First-principles data

* Na1 S3 Tl1 in Cm, phosphorus on the sulfur site (next to 2 S), 1 in 18: DFT (LDA) net spin moment of the cell 1 μB, largest spin moment on one atom 0.495 μB
* L12 Ni3Fe in Pm-3m, hafnium on the nickel site, 1 in 24: MS1 (remark: doubtful) net spin moment of the cell 40.18 μB
* Ac1 Br6 In2 Rb1 in R3, zinc on the indium site (site 1 of 2), 1 in 6: TASK net spin moment of the cell 1 μB, largest spin moment on one atom 0.448 μB
* TiMnCoGe in F-43m, neutral Mn-on-Ge antisite, 32-atom cell: DFT-r2SCAN (remark: doubtful) net spin moment of the cell 3.001 μB, largest spin moment on one atom 3.117 μB
* La2Se3 in R-3c, P substituting for Se, 16.7% P: WC net spin moment of the cell 1 μB, largest spin moment on one atom 0.620 μB
* Cd2 S7 Zn5 in R3m, neutral hydrogen interstitial, 42-atom cell: optPBE-vdW (remark: doubtful: the moment doesn't fit the electron count, so bands are partly filled on this k-mesh) net spin moment of the cell 0.878 μB, largest spin moment on one atom 0.160 μB
* Pt1 S8 Se2 Sn4 in Cm, phosphorus on the selenium site (site 2 of 2), 1 in 4: r2SCAN+D3(BJ) net spin moment of the cell 1 μB, largest spin moment on one atom 0.403 μB
* Ag1 Ge1 In1 O4 in I-4, neutral native oxygen interstitial, 28-atom cell: DFT-PBEsol (remark: doubtful: the moment doesn't fit the electron count, so bands are partly filled on this k-mesh) net spin moment of the cell 0.524 μB, largest spin moment on one atom 0.119 μB
* Al5 As4 Ga1 P2 in P3m1, neutral aluminum vacancy defect (site 2 of 5), 48-atom cell: DFT-PBEsol (remark: doubtful: the moment doesn't fit the electron count, so bands are partly filled on this k-mesh) net spin moment of the cell 0.862 μB, largest spin moment on one atom 0.198 μB
* RbKZnGe in Amm2, neutral K interstitial, 32-atom cell: DFT-HSE06 (remark: doubtful) net spin moment of the cell 1 μB
* Al1 Ga5 P3 Sb3 in Pmm2, neutral aluminum-on-phosphorus antisite (site 3 of 3), 24-atom cell: r2SCAN+D4 (remark: doubtful: the moment doesn't fit the electron count, so bands are partly filled on this k-mesh) net spin moment of the cell 0.815 μB, largest spin moment on one atom 0.150 μB
* La3 O6 Sc1 in Cmc21, phosphorus on the oxygen site (site 1 of 4), 1 in 24: DFT-r2SCAN net spin moment of the cell 1 μB, largest spin moment on one atom 0.444 μB
* Hf2 S4 Se2 Zr1 in P3m1, iodine on the selenium site (next to 3 Hf), 1 in 8: rVV10 (remark: doubtful) net spin moment of the cell 0.273 μB, largest spin moment on one atom 0.031 μB
* rhombohedral barium titanate in R3m, rubidium on the barium site, 1 in 9: DFT-r2SCAN (remark: doubtful) net spin moment of the cell 1 μB
* Ag1 Ba1 La1 S3 in Cmcm, bismuth on the sulfur site (5-fold site), 1 in 18: DFT-HSE06 net spin moment of the cell 1 μB, largest spin moment on one atom 0.320 μB
* red lead (Pb3O4) in Pbam, phosphorus on the oxygen site (3-fold site), 1 in 16: DFT-PBEsol (remark: doubtful) net spin moment of the cell 0.373 μB, largest spin moment on one atom 0.105 μB